Formula; Space group; Case; Functional; Remark; Result; experimental value
Sr2HfTiO6; I4/m; +2% [110] uniaxial strain, lateral dimensions fixed; PBE; doubtful; mean electron effective mass 0.83 electron masses; -
CdCl2-type CoCl2; R-3m; -; r2SCAN; -; largest spin moment on one atom 2.618 μB; ordered moment 3.1 μB (rhombohedral, for Co, neutron diffraction)
CaF2; Fm-3m; -1.5% uniaxial strain along [110]; PBE; -; "energy relative to the unstrained cell 0.918 meV/atom; uniaxial stress, positive in tension -1.352 GPa"; -
dhcp Al; -; +3% biaxial (0001) strain at constant perpendicular cell length; PET-OMat-S (machine-learned potential); without LO-TO splitting; highest zone-center phonon frequency 290 cm⁻¹; -
GaTe; -; two-dimensional crystal; PBEsol; -; electron affinity 3.8 eV; -
CdZnO2; R3m; -; PBE; -; "lattice constant a 3.428 Å; lattice constant c 17.23 Å; density 5.963 g/cm³; mean distance to the nearest neighbour 2.049 Å; shortest distance from Cd to its first shell of neighbours 2.193 Å; longest distance from Cd to its first shell of neighbours 2.228 Å"; -
Zn2GaAl3O8; Cm; -; MACE-MPA-0+D3(BJ) (machine-learned potential); -; formation energy -2.5 eV per atom; -
PtCu3; Pm-3m; -; vdW-DF-cx; doubtful; mean Fermi velocity 6.283 10⁵ m/s; -